Relaxed structures from a DFT study of Mg on In's site at the In core of the 90° Shockley partial in InP (F-43m)

They can include metastable forms and reference structures, such as a clean host or a free molecule. Learned potentials proposed many of the starting structures, and made any amorphous part.

The defect in the dipole's cell (In287MgP288, charge -1), relaxed in r2SCAN:
576
Lattice="20.4103 -20.5032 0.021 22.9027 20.5032 -0.0398 0 0 16.707" pbc="T T T"
P 21.235 -17.522 0.024
In 23.627 -16.659 0.027
P 16.279 -14.1 0.021
P 23.515 -14.1 0.014
In 18.696 -13.248 0.019
P 11.413 -10.676 0.031
P 18.672 -10.683 0.011
In 13.838 -9.816 0.009
In 21.086 -9.831 0.006
P 21.133 -7.269 0
In 30.698 -6.428 0.01
In 8.969 -6.349 0.026
P 37.691 -3.918 -0.001
P 8.891 -3.783 0.027
In 3.985 -2.979 0.023
In 1.155 0.428 0.03
In 8.409 0.418 0.037
P 36.88 2.931 0.004
In 39.29 3.839 -0.011
P 17.41 6.431 -0.007
P 24.593 6.422 -0.011
P 31.878 6.355 0.035
In 34.304 7.239 0.001
In 19.814 7.274 -0.013
In 27.02 7.268 -0.003
P 12.651 9.8 -0.02
P 19.832 9.825 -0.003
P 27.056 9.832 -0.005
In 15.044 10.641 0.021
In 22.232 10.69 -0.011
In 29.477 10.693 0.01
P 22.188 13.246 -0.012
P 29.456 13.262 -0.007
In 17.391 14.043 -0.007
In 24.593 14.104 -0.014
P 24.476 16.66 -0.024
In 19.638 17.499 -0.021
P 3.587 -0.44 0.095
In 31.875 3.769 0.094
P 15.007 13.181 0.07
In 33.164 -3.054 0.237
P 33.915 -0.619 0.849
P 35.996 -0.597 1.801
In 12.659 -6.329 2.046
P 12.712 -3.749 1.958
In 15.21 -2.992 2.045
P 30.02 -0.491 1.981
In 25.369 0.444 1.984
Mg 11.455 0.637 1.966
In 6.769 3.897 2.046
In 9.059 7.305 2.039
P 17.63 -17.514 2.109
In 20.037 -16.656 2.111
P 19.915 -14.099 2.104
P 27.087 -14.059 2.073
In 15.024 -13.282 2.11
In 22.318 -13.245 2.1
P 15.033 -10.697 2.103
P 22.285 -10.687 2.091
P 29.447 -10.661 2.076
In 31.859 -9.883 2.081
In 10.208 -9.777 2.123
In 17.458 -9.837 2.102
In 24.682 -9.821 2.089
P 31.849 -7.352 2.079
P 17.512 -7.266 2.102
P 24.718 -7.267 2.081
P 10.221 -7.188 2.115
In 19.939 -6.416 2.089
In 27.117 -6.414 2.078
P 20.088 -3.852 2.089
P 27.219 -3.86 2.065
P 5.25 -3.807 2.122
In 36.521 -3.099 2.103
In 22.516 -2.975 2.071
In 29.619 -3.028 2.073
P 15.723 -0.448 2.092
P 22.919 -0.433 2.052
In 4.866 0.437 2.136
In 18.182 0.43 2.076
In 40.868 0.439 2.067
P 4.411 2.976 2.086
P 18.458 2.979 2.07
P 25.695 2.99 2.054
P 11.356 3.096 2.071
In 35.548 3.699 2.095
In 28.162 3.817 2.061
In 13.717 3.928 2.125
In 20.874 3.852 2.067
P 35.505 6.306 2.077
P 20.988 6.408 2.077
P 28.236 6.388 2.077
P 13.828 6.46 2.079
In 30.674 7.233 2.127
In 16.23 7.264 2.092
In 23.397 7.279 2.078
P 16.241 9.805 2.105
P 23.434 9.838 2.08
P 30.698 9.818 2.098
In 18.632 10.668 2.087
In 25.848 10.7 2.082
P 18.586 13.217 2.088
P 25.821 13.263 2.078
In 20.973 14.088 2.077
In 28.239 14.133 2.085
P 20.848 16.641 2.064
In 23.234 17.51 2.06
P 22.872 20.057 2.062
In 34.231 -6.517 2.203
In 7.672 -2.904 2.154
P 7.351 -0.351 2.241
P 33.033 2.873 2.23
P 34.171 -3.989 2.355
In 32.353 0.387 2.603
P 12.301 -0.48 4.003
In 28.824 0.422 4.027
In 37.138 0.41 4.003
P 30.642 -4.062 4.144
In 11.628 -2.939 4.146
P 26.428 -0.437 4.12
P 39.624 -0.441 4.104
In 21.735 0.436 4.145
P 22.058 2.984 4.148
In 24.489 3.852 4.142
P 10.241 6.535 4.146
In 19.652 17.526 4.147
P 21.238 -17.524 4.196
In 23.634 -16.664 4.196
P 16.278 -14.111 4.192
P 23.51 -14.109 4.187
In 18.694 -13.255 4.189
In 25.901 -13.249 4.179
P 11.416 -10.689 4.202
P 18.676 -10.693 4.183
P 25.854 -10.697 4.175
In 28.247 -9.857 4.169
In 13.83 -9.787 4.183
In 21.088 -9.837 4.179
P 21.137 -7.277 4.171
P 28.248 -7.32 4.167
P 13.855 -7.2 4.165
In 30.663 -6.579 4.173
In 16.299 -6.374 4.18
In 23.542 -6.405 4.167
In 9.024 -6.255 4.21
P 37.711 -3.894 4.2
P 16.406 -3.798 4.175
P 23.679 -3.849 4.157
P 9.06 -3.649 4.223
In 3.952 -2.985 4.196
In 18.879 -2.982 4.165
In 26.087 -2.983 4.151
P 3.588 -0.438 4.172
P 19.281 -0.438 4.19
In 1.169 0.429 4.163
In 14.639 0.438 4.244
P 29.351 2.945 4.172
P 14.915 2.985 4.152
P 36.859 2.961 4.169
P 7.868 3.117 4.173
In 17.307 3.845 4.171
In 39.288 3.828 4.151
In 10.235 4.008 4.16
P 31.873 6.346 4.235
P 17.402 6.396 4.176
P 24.604 6.416 4.157
In 34.306 7.222 4.17
In 12.647 7.306 4.167
In 19.8 7.258 4.168
In 27.029 7.275 4.16
P 12.643 9.839 4.167
P 19.826 9.811 4.171
P 27.074 9.846 4.165
In 15.052 10.629 4.201
In 22.224 10.683 4.169
In 29.498 10.724 4.179
P 15.028 13.162 4.246
P 22.179 13.238 4.166
P 29.505 13.307 4.169
In 17.394 14.061 4.182
In 24.582 14.096 4.162
P 24.453 16.651 4.153
In 31.857 3.76 4.314
In 32.939 -3.112 4.435
In 8.378 0.607 4.432
P 32.254 -0.635 5.069
In 10.847 0.593 5.752
P 30.179 -0.633 5.929
P 20.092 -3.852 6.24
P 27.187 -3.89 6.25
In 29.586 -3.121 6.219
In 22.517 -2.978 6.243
P 36.147 -0.485 6.156
P 22.911 -0.436 6.227
In 40.863 0.427 6.183
In 25.329 0.458 6.227
P 25.675 3.002 6.239
P 11.416 3.058 6.197
In 20.887 3.845 6.242
In 28.127 3.85 6.233
P 13.83 6.433 6.239
In 9.049 7.311 6.245
In 23.402 7.268 6.246
P 25.803 13.24 6.25
P 20.848 16.654 6.24
In 23.236 17.523 6.242
P 22.901 20.074 6.219
P 17.611 -17.523 6.282
In 20.022 -16.668 6.283
P 19.905 -14.109 6.28
P 27.076 -14.056 6.288
In 22.31 -13.255 6.276
In 15.067 -13.24 6.281
P 15.051 -10.669 6.267
P 22.277 -10.695 6.27
P 29.444 -10.653 6.267
In 31.853 -9.861 6.281
In 10.213 -9.785 6.291
In 17.473 -9.824 6.267
In 24.674 -9.829 6.26
P 17.523 -7.259 6.251
P 24.705 -7.276 6.257
P 31.846 -7.327 6.285
P 10.227 -7.196 6.292
In 34.24 -6.51 6.348
In 19.947 -6.411 6.255
In 27.107 -6.44 6.257
In 12.668 -6.337 6.286
P 5.204 -3.849 6.278
P 12.741 -3.757 6.308
In 36.508 -3.026 6.271
In 7.61 -2.93 6.284
In 15.231 -2.927 6.3
P 7.001 -0.437 6.336
In 4.631 0.425 6.317
In 18.105 0.433 6.301
P 4.376 2.982 6.279
P 18.479 2.975 6.251
In 35.635 3.828 6.286
In 6.74 3.898 6.282
In 13.799 3.885 6.25
P 20.995 6.403 6.252
P 28.225 6.412 6.256
P 35.553 6.394 6.263
In 16.227 7.26 6.268
In 30.663 7.255 6.302
P 16.242 9.803 6.287
P 23.431 9.827 6.253
P 30.695 9.832 6.273
In 18.635 10.662 6.26
In 25.844 10.68 6.253
P 18.594 13.209 6.261
In 20.976 14.099 6.253
In 28.216 14.101 6.25
P 34.189 -3.976 6.447
P 15.655 -0.387 6.407
P 33.213 2.93 6.407
In 33.817 0.434 6.797
P 10.547 -0.452 8.089
P 26.613 -0.429 8.241
In 29.116 0.429 8.156
In 37.359 0.387 8.215
In 28.266 -9.799 8.349
P 13.896 -7.252 8.345
P 21.133 -7.268 8.348
P 28.295 -7.253 8.35
In 16.331 -6.411 8.349
In 23.542 -6.4 8.346
P 16.481 -3.854 8.335
P 30.77 -3.869 8.344
P 23.684 -3.839 8.334
In 18.924 -2.995 8.34
In 26.093 -2.954 8.329
In 11.264 -2.921 8.282
P 19.363 -0.46 8.319
P 39.767 -0.448 8.31
In 21.765 0.442 8.313
P 7.926 2.985 8.341
P 22.067 2.99 8.332
P 29.386 2.974 8.298
P 15.001 3.108 8.335
In 39.292 3.837 8.342
In 10.279 3.91 8.296
In 17.374 3.911 8.341
In 24.49 3.865 8.331
P 24.596 6.421 8.341
P 10.248 6.455 8.312
In 12.647 7.269 8.325
In 19.833 7.292 8.342
In 27.021 7.262 8.349
P 12.647 9.805 8.334
P 27.051 9.825 8.348
In 22.239 10.697 8.343
P 29.438 13.243 8.347
P 22.187 13.251 8.342
In 17.392 14.044 8.345
In 24.59 14.104 8.34
P 24.465 16.658 8.331
In 19.641 17.5 8.332
P 21.218 -17.525 8.379
In 23.607 -16.657 8.381
P 16.28 -14.102 8.375
P 23.506 -14.098 8.369
In 18.697 -13.25 8.37
In 25.884 -13.195 8.359
P 11.414 -10.679 8.385
P 18.673 -10.685 8.36
P 25.867 -10.648 8.354
In 13.841 -9.823 8.365
In 21.086 -9.83 8.357
In 8.948 -6.38 8.38
In 30.699 -6.424 8.363
P 37.693 -3.916 8.351
P 8.85 -3.823 8.383
In 3.97 -2.983 8.378
P 3.561 -0.443 8.448
In 1.136 0.425 8.385
In 8.165 0.41 8.423
P 36.881 2.93 8.358
In 31.874 3.768 8.446
P 17.44 6.45 8.35
P 31.878 6.354 8.388
In 34.303 7.236 8.355
P 19.841 9.839 8.351
In 15.042 10.642 8.374
In 29.471 10.679 8.364
P 15.007 13.183 8.423
In 14.524 0.597 8.526
In 33.169 -3.053 8.592
P 33.92 -0.615 9.204
In 12.047 0.608 9.825
P 36 -0.6 10.151
P 12.753 -3.732 10.293
P 30.019 -0.487 10.335
In 25.387 0.446 10.331
P 27.078 -14.056 10.429
P 22.282 -10.685 10.446
P 29.444 -10.663 10.428
In 31.856 -9.88 10.434
In 24.679 -9.816 10.445
P 17.519 -7.273 10.447
P 24.715 -7.261 10.435
P 31.847 -7.349 10.434
In 19.943 -6.417 10.44
In 27.114 -6.407 10.433
In 12.67 -6.315 10.393
P 20.097 -3.855 10.435
P 27.216 -3.853 10.418
In 22.522 -2.972 10.422
In 29.618 -3.024 10.427
In 15.272 -2.943 10.398
P 15.913 -0.455 10.418
P 22.944 -0.432 10.391
In 18.279 0.428 10.426
In 40.87 0.438 10.428
P 4.388 2.976 10.441
P 11.42 3.049 10.38
P 18.506 2.983 10.424
P 25.702 2.994 10.409
In 35.547 3.698 10.448
In 28.166 3.818 10.416
In 6.744 3.901 10.399
In 20.901 3.859 10.425
In 13.777 3.958 10.385
P 35.505 6.305 10.431
P 21.003 6.414 10.431
P 28.239 6.389 10.431
P 13.838 6.487 10.429
In 9.053 7.304 10.385
In 16.243 7.277 10.435
In 23.407 7.283 10.432
P 23.436 9.841 10.434
In 18.636 10.675 10.44
In 25.849 10.697 10.436
P 18.587 13.223 10.443
P 25.814 13.258 10.432
In 20.974 14.092 10.432
In 28.229 14.123 10.44
P 20.846 16.644 10.42
In 23.232 17.512 10.418
P 22.877 20.06 10.432
P 17.627 -17.515 10.466
In 20.033 -16.656 10.47
P 19.912 -14.099 10.459
In 15.025 -13.286 10.465
In 22.314 -13.244 10.457
P 15.036 -10.703 10.459
In 10.213 -9.775 10.476
In 17.461 -9.842 10.452
P 10.231 -7.185 10.465
P 5.229 -3.82 10.476
In 36.522 -3.102 10.457
In 7.649 -2.923 10.509
In 4.794 0.431 10.516
In 30.677 7.234 10.481
P 16.246 9.817 10.458
P 30.702 9.819 10.452
In 34.23 -6.517 10.557
P 7.244 -0.385 10.642
P 33.032 2.872 10.584
P 34.171 -3.989 10.711
In 32.355 0.386 10.961
P 12.335 -0.425 12.2
In 11.646 -2.895 12.448
In 28.826 0.422 12.386
In 37.132 0.411 12.361
P 16.278 -14.112 12.548
P 23.508 -14.108 12.545
In 18.694 -13.256 12.546
In 25.898 -13.246 12.535
P 18.675 -10.693 12.538
P 25.852 -10.695 12.53
In 28.246 -9.856 12.521
In 13.83 -9.786 12.535
In 21.087 -9.836 12.535
P 21.136 -7.275 12.527
P 28.246 -7.318 12.52
P 13.859 -7.198 12.513
In 30.661 -6.577 12.527
In 16.309 -6.394 12.527
In 23.54 -6.401 12.522
P 30.64 -4.06 12.498
P 16.434 -3.827 12.52
P 23.678 -3.845 12.513
In 18.899 -2.989 12.518
In 26.086 -2.978 12.507
P 19.385 -0.457 12.533
P 26.428 -0.432 12.48
P 39.618 -0.441 12.46
In 1.169 0.429 12.544
In 14.717 0.419 12.46
In 21.809 0.439 12.506
P 29.352 2.946 12.529
P 14.925 2.981 12.456
P 22.076 2.991 12.513
P 36.858 2.961 12.523
P 7.869 3.099 12.505
In 17.313 3.845 12.494
In 39.287 3.827 12.508
In 24.502 3.859 12.502
In 10.24 3.969 12.46
P 17.408 6.397 12.521
P 24.611 6.421 12.514
P 10.248 6.504 12.472
In 34.307 7.223 12.524
In 12.645 7.31 12.51
In 19.805 7.261 12.515
In 27.036 7.28 12.515
P 12.64 9.842 12.519
P 19.828 9.813 12.524
P 27.079 9.85 12.519
In 22.226 10.684 12.522
In 29.503 10.729 12.531
P 22.179 13.239 12.521
P 29.512 13.313 12.52
In 17.393 14.061 12.537
In 24.582 14.097 12.518
P 24.452 16.651 12.51
In 19.65 17.527 12.503
P 21.237 -17.523 12.556
In 23.633 -16.663 12.558
P 11.417 -10.688 12.557
In 9.033 -6.246 12.554
P 37.709 -3.894 12.557
P 9.076 -3.638 12.561
In 3.952 -2.988 12.555
P 3.588 -0.44 12.582
P 31.874 6.348 12.59
In 15.051 10.63 12.552
P 15.027 13.162 12.601
In 31.858 3.761 12.668
In 32.937 -3.109 12.789
In 8.381 0.587 12.751
P 32.25 -0.634 13.427
In 10.883 0.625 13.984
P 30.175 -0.634 14.291
P 36.139 -0.486 14.512
In 40.855 0.427 14.542
P 11.395 3.081 14.531
In 13.765 3.896 14.503
P 17.613 -17.522 14.639
In 20.025 -16.667 14.642
P 19.905 -14.107 14.637
P 27.085 -14.062 14.636
In 22.31 -13.254 14.633
In 15.066 -13.238 14.635
P 15.049 -10.667 14.62
P 22.276 -10.694 14.625
P 29.448 -10.663 14.611
In 31.854 -9.863 14.636
In 10.214 -9.777 14.644
In 17.474 -9.827 14.624
In 24.673 -9.828 14.615
P 17.524 -7.263 14.611
P 24.704 -7.275 14.612
P 31.846 -7.329 14.639
P 10.229 -7.186 14.641
In 19.948 -6.414 14.614
In 27.106 -6.441 14.611
In 12.666 -6.321 14.625
P 20.096 -3.854 14.603
P 27.185 -3.891 14.605
P 5.223 -3.84 14.63
P 12.733 -3.733 14.631
In 29.583 -3.121 14.574
In 15.236 -3.005 14.635
In 22.522 -2.977 14.603
In 36.504 -3.026 14.627
In 7.635 -2.929 14.631
P 15.744 -0.461 14.612
P 22.925 -0.437 14.612
In 18.208 0.43 14.596
In 25.34 0.46 14.598
P 4.401 2.983 14.631
P 18.46 2.98 14.6
P 25.68 3.005 14.602
In 20.881 3.848 14.596
In 35.634 3.828 14.641
In 6.769 3.893 14.627
In 28.13 3.853 14.591
P 13.83 6.437 14.584
P 20.991 6.404 14.605
P 28.228 6.416 14.612
P 35.552 6.395 14.617
In 9.059 7.3 14.575
In 16.227 7.261 14.604
In 23.401 7.27 14.6
P 16.242 9.803 14.639
P 23.433 9.829 14.607
P 30.698 9.839 14.627
In 18.635 10.66 14.612
In 25.847 10.685 14.607
P 18.594 13.208 14.616
P 25.811 13.245 14.603
In 20.975 14.098 14.608
In 28.226 14.108 14.603
P 20.849 16.653 14.595
In 23.237 17.522 14.599
P 22.892 20.072 14.587
In 34.238 -6.511 14.703
P 7.095 -0.427 14.737
In 4.703 0.43 14.7
In 30.665 7.26 14.657
P 34.185 -3.977 14.8
P 33.212 2.932 14.762
In 33.809 0.435 15.154
P 10.952 -0.317 16.431
In 29.115 0.429 16.514
In 11.302 -2.851 16.629
P 26.614 -0.432 16.61
In 37.352 0.387 16.571
In 25.894 -13.2 16.709
P 25.871 -10.652 16.704
In 28.271 -9.809 16.698
P 28.296 -7.261 16.7
P 13.887 -7.241 16.693
In 16.327 -6.418 16.707
In 23.543 -6.402 16.702
P 16.472 -3.855 16.703
P 30.767 -3.874 16.697
P 23.685 -3.842 16.694
In 18.921 -3.001 16.697
In 26.094 -2.957 16.686
P 19.324 -0.457 16.697
P 39.756 -0.451 16.664
In 21.745 0.44 16.684
In 14.975 0.669 16.692
P 7.952 2.979 16.689
P 22.053 2.988 16.688
P 29.387 2.974 16.655
P 14.882 3.15 16.682
In 10.284 3.941 16.653
In 17.336 3.893 16.69
In 24.482 3.866 16.687
P 10.249 6.477 16.659
In 12.652 7.264 16.68
